First-principles data

crystal	case	theory	remark	desorption energy of the etch product [eV]
alpha-AlF3 (01-12), 6-fold coordinated site	reaction Al(OiPr)* + 2 F* → Al vacancy + AlF2(OiPr)(g) at a top Al atom (originally bonded to 6 F), 1.92 nm² surface cell	HSE06-D3(BJ)//r2SCAN+rVV10	not checked against measurements	5.78